When InAu3 (Fm-3m) is calculated with RPA@r²SCAN, the formation energy per atom is -0.1 eV atom⁻¹.
When tetragonal SrMg2PtGa (100) (I4mm) (slab thickness = 8.7 Å) is calculated with MVS, the D(E) averaged from about 0.2 eV below to about 0.2 eV above E_F is 0.511 states/eV per atom.
We ran HSEsol on gray tin (Sn) and found that its D(E) averaged from about 0.4 eV below to about 0.4 eV above E_F is 0.030 states/eV per atom.
We ran r2SCAN meta-GGA on a substitutional chromium impurity at the zinc site in Ti2ZnN MAX phase (1/8 substitution) and found that its a is 2.991 Å, its unit cell dimension c is 13.44 Å, its average of the 12 shortest interatomic distances from the doping site is 2.906 Å and its ΔV_atom/V_atom is 0.102 %.
When tetragonal Cs2CuAuI6 (100) (I4/mmm) (slab thickness = 4.0 Å) is calculated with HSE06 hybrid DFT, the ionization energy is 5.9 eV.
We ran rev-vdW-DF2 on Si substituting for B (site 2 of 2) in AlB2P3 (P63mc) (1 in 16) and found that its calculated HOMO-LUMO energy gap ΔE_HL is 0.000 eV.
We ran MS-PBEl on a substitutional chlorine impurity at the nitrogen site (next to 4 Nb, 1 Ti and 1 Zr) in tetragonal Zr2TiNbN4 (P4mm) (1/16 substitution) (remark: doubtful: it includes the strain energy of another functional's geometry) and found that its ΔE_sub is 4.3 eV.
When a substitutional indium impurity at the manganese site in tetragonal K2MnCl4Br2 (I4/mmm) (1/4 substitution) is calculated with PET-OMat-S (machine-learned potential), the ΔE_sub is 0.5 eV.
When the neutral arsenic vacancy in orthorhombic CaMn2NAs (Cmcm) (periodic cell with 30 atoms) is calculated with r²SCAN+rVV10, the total spin magnetic moment of the cell is 1 μ_B and the largest single-site spin moment (m_max) is 3.464 μ_B.
When the (101) surface of Ti5Rh4Pt (P4/mmm) (8.6 Å film) is calculated with r2SCAN meta-GGA, the work function Φ is 3.8 eV.
We ran BLYP on monoclinic Ga3Al5N7As (Cm) and found that its D(E) averaged from about 0.4 eV below to about 0.4 eV above E_F is 0.030 states/eV per atom.
When MgZnSiO4 (Imma) is calculated with rigid-ion Morse (force field), the atomic volume is 10 Å3/atom.
When a sheet of GeI2 (P63mc) (1 layer) is calculated with HSEsol, the ionization energy is 6.3 eV.
We ran SevenNet-0 (machine-learned potential) on orthorhombic Fe5B2 (Cmmm) (remark: without LO-TO splitting) and found that its maximum zone-center phonon frequency (no LO-TO splitting) is 675 cm^-1.
When orthorhombic Sc4HfN5 (010) (Immm) (slab thickness = 4.5 Å) is calculated with r²SCAN+SOC, the work function Φ is 2.2 eV.
We ran MS1 on W substituting for Ta in Ta2PdS6 (C2/m) (1 in 6) (remark: doubtful: it includes the strain energy of another functional's geometry) and found that its ΔE_sub is 1.8 eV.